First-principles data

* Pb2GdAl3O8 in Pn-3m: r²SCAN lead electric field gradient (V_zz) -42.0 ×10²¹ V/m², quadrupole asymmetry parameter for lead 0.00, gadolinium electric field gradient (V_zz) -18.8 ×10²¹ V/m², quadrupole asymmetry parameter for gadolinium 0.00, absolute value of eQV_zz/h at the gadolinium nucleus 579 MHz, Gd NQR frequency ν_NQR (highest line) 289 MHz
* V2TiO4 in Fd-3m: r2SCAN+U B/G 2.68, speed of sound (longitudinal) 7.69 km/s, transverse speed of sound 3.84 km/s, v_m 4.31 km/s, T_Debye 576 K, glass limit of κ_lat 1.7 W/mK